DFT results

compound	system	functional	remark	result
Al(CH₃)₂Cl(ads) → Al(CH₃)Cl(ads) + CH₃(ads) on NiAl(110) (Al/Ni termination, Al precoverage 12.8 nm⁻²)	periodic surface cell of 0.94 square nanometres	harmonic transition-state theory on optB88-vdW//rev-vdW-DF2	the same calculation in rev-vdW-DF2 missed its lab check on clean surfaces' barriers; may be too fast, as any rise to the separated fragments isn't counted	log10 of the forward rate constant in s⁻¹ (200 °C) 10.8; log10 of the forward rate constant in s⁻¹ (300 °C) 11.1; log10 of the forward rate constant in s⁻¹ (400 °C) 11.3; log10 of the reaction probability per collision from the gas (300 °C) 0.0
reaction Si3H8* → SiH3SiH2* + SiH3* on Si-terminated C54-TiSi2(111) precovered with 8.8 Si per nm²	periodic surface cell of 1.36 square nanometres	harmonic transition-state theory on optB88-vdW//rev-vdW-DF2	the same calculation in rev-vdW-DF2 missed its lab check on clean surfaces' barriers	log10 of the forward rate constant in s⁻¹ (200 °C) 2.0; log10 of the forward rate constant in s⁻¹ (300 °C) 3.8; log10 of the forward rate constant in s⁻¹ (400 °C) 5.0; log10 of the backward rate constant in s⁻¹ (300 °C, per site at unit coverages) -3.2; log10 of the reaction probability per collision from the gas (300 °C) -7.7
the reaction SiF2(CH3)2* → SiF(CH3)2* + F* on Ru(0001)	-	harmonic transition-state theory on r2SCAN+rVV10//rev-vdW-DF2	the same calculation in rev-vdW-DF2 missed its lab check on barriers; DFT didn't follow the whole path	log10 of the forward rate constant in s⁻¹ (200 °C) 4.9; log10 of the forward rate constant in s⁻¹ (300 °C) 6.2; log10 of the forward rate constant in s⁻¹ (400 °C) 7.1; log10 of the backward rate constant in s⁻¹ (300 °C, per site at unit coverages) 8.1; log10 of the reaction probability per collision from the gas (300 °C) -4.9
reaction Ta(N(CH3)2)5(NH2)* → Ta(N(CH3)2)5* + NH2* on N-terminated ε-TaN(10-11)	-	harmonic transition-state theory on rev-vdW-DF2	this method missed its lab check on barriers	log10 of the forward rate constant in s⁻¹ (200 °C) 4.4; log10 of the forward rate constant in s⁻¹ (300 °C) 5.8; log10 of the forward rate constant in s⁻¹ (400 °C) 6.8; log10 of the backward rate constant in s⁻¹ (300 °C, per site at unit coverages) -6.1
elementary step CH₂NH₂* → CHNH₂* + H* on the Si-terminated (011) surface of PtSi (axes b < a < c)	-	harmonic transition-state theory on r2SCAN+rVV10//rev-vdW-DF2	the same calculation in rev-vdW-DF2 missed its lab check on barriers	log10 of the forward rate constant in s⁻¹ (200 °C) 2.6; log10 of the forward rate constant in s⁻¹ (300 °C) 4.6; log10 of the forward rate constant in s⁻¹ (400 °C) 6.0; log10 of the backward rate constant in s⁻¹ (300 °C, per site at unit coverages) 3.5
cyclo[C(CHCH₃)CHCHCHCH]* → cyclo[C(CHCH₂)CHCHCHCH]* + H* on Rh(211)	-	harmonic transition-state theory on RPBE//rev-vdW-DF2	-	log10 of the forward rate constant in s⁻¹ (200 °C) 9.0; log10 of the forward rate constant in s⁻¹ (300 °C) 9.6; log10 of the forward rate constant in s⁻¹ (400 °C) 10.0; log10 of the backward rate constant in s⁻¹ (300 °C, per site at unit coverages) 5.8; log10 of the reaction probability per collision from the gas (300 °C) 0.0
splitting of chemisorbed CH₃OH into adsorbed CH₃O and a hydrogen adatom on Si-terminated MoSi₂(112) with the tetragonal structure	-	harmonic transition-state theory on r2SCAN+rVV10//rev-vdW-DF2	the same calculation in rev-vdW-DF2 missed its lab check on barriers	log10 of the forward rate constant in s⁻¹ (200 °C) 9.4; log10 of the forward rate constant in s⁻¹ (300 °C) 10.0; log10 of the forward rate constant in s⁻¹ (400 °C) 10.4; log10 of the backward rate constant in s⁻¹ (300 °C, per site at unit coverages) -3.1; log10 of the reaction probability per collision from the gas (300 °C) -0.1
surface reaction CHCHCHCHCHCH_ads → CHCHCHCH_ads + C₂H₂_ads over Mo(110)	-	harmonic transition-state theory on rev-vdW-DF2	this method missed its lab check on barriers	log10 of the forward rate constant in s⁻¹ (200 °C) 8.2; log10 of the forward rate constant in s⁻¹ (300 °C) 9.1; log10 of the forward rate constant in s⁻¹ (400 °C) 9.7; log10 of the backward rate constant in s⁻¹ (300 °C, per site at unit coverages) -0.9